First-principles data

DFT (PBEsol) gives Te incorporated on the P sublattice (Te_P) (next to 3 Cu and 6 Mn) in hexagonal La2Cu9Mn3P7 (P-6) (substitution level 1/14) (remark: not the ground state) a mean density of states in a window of roughly ±0.4 eV centred on E_F of 0.430 states/eV per atom, a spin polarization near E_F of -16.80 %, a total spin magnetic moment of the cell of 21.37 μB and a largest single-site spin moment (m_max) of 3.174 μB.